1. Hf4Se (space group No. 221): MACE-MPA-0 (machine-learned potential) G_Hill 40.45 GPa, polycrystalline Young's modulus (Hill) 109.3 GPa, C11 269.1 GPa, C12 49.54 GPa, C44 17.57 GPa, polycrystalline Poisson's ratio ν (Hill average) 0.351
2. Sn2MgCaP4 (space group No. 82): PET-MAD-S 1.6+D3(BJ) (machine-learned potential) G_Hill 15.70 GPa, polycrystalline Young's modulus (Hill) 42.77 GPa, C11 88.48 GPa, C12 45.69 GPa, C13 48.98 GPa, C33 46.70 GPa